First-principles data

When monoclinic Mg₃GeO₄ in C2/m, No. 12 is calculated with PBE+U, the calculated band gap Eg is 1.7 eV.
We ran DFT-PBE on rhombohedral CuAgBr₂ in R3m, No. 160 and found that its cell volume per atom is 26 Å³/atom.
We ran DFT (LDA) on CuAu-ordered GaAlAs2 in P-4m2 (+2% uniaxial strain along [001]) and found that its unit cell dimension a is 3.958 Å, its cell parameter along the c axis is 5.736 Å, its theoretical density is 4.556 g cm⁻³, its mean NN distance is 2.442 Å, its distance from aluminum to the closest atom in its first coordination shell is 2.447 Å and its longest Al bond length in the first coordination shell is 2.447 Å.
We ran DFT (r2SCAN) on trigonal MnCoTe₂ in P3̄m1, No. 164 (remark: doubtful: it includes the strain energy of another functional's geometry) and found that its formation enthalpy is -0.3 eV per atom.